Calculated properties

We ran PBEsol on KPt₄CdB₂ [No. 121] and found that its calculated energy band gap is 0.0 eV. We ran HSEsol on SrSc₂Se₄ [No. 10] and found that its calculated energy band gap is 1.5 eV. We ran HSE06 on Cu₃In₂GaSe₆ [No. 5] and found that its calculated energy band gap is 1.0 eV. When RbSiTe₂ [No. 42] is calculated with HSE06, the calculated energy band gap is 2.2 eV. When Hf3Si4Se2 [I4/mmm] is calculated with r2SCAN+rVV10, the calculated energy band gap is 0.0 eV. When TaIr₂ [No. 65] is calculated with r2SCAN, the calculated energy band gap is 0.0 eV. We ran G0W0 with spin-orbit coupling on Na₂Sn₃O₇ [No. 2] and found that its calculated energy band gap is 4.8 eV. When Y₃PON₄ [No. 140] is calculated with HSE06, the calculated energy band gap is 2.7 eV.